DFT results

| crystal | space group | case | method | resistivity times mean free path, ρλ (along c) [10⁻¹⁶ Ω m²] |
|---|---|---|---|---|
| Ti3TaZn2 intermetallic | #164 | on the lattice of Ti3TaSn2 | DFT-PBEsol | 11.09 |
| SrCa2Zn3 | P4/mmm | - | DFT-r2SCAN | 14.35 |